Y5Te [P4/mmm, #123]
functional: HISS
density of states within about 0.2 eV of the Fermi energy: 1.341 states/eV per atom